Computed values

According to HSE06, Sc₃Na₂RbS₆ (No. 8) has an average first-shell bond length around the S site of 2.707 Å.
According to r²SCAN, Sb2S5 (C2/c) has an average first-shell bond length around the S site of 2.616 Å.
According to r²SCAN, Au₂ThRb₂S₄ (No. 12) has an average first-shell bond length around the S site of 2.483 Å.
At the HSE06 level, Rb₅Cs₃S₄ (No. 6) shows an average first-shell bond length around the S site of 3.469 Å.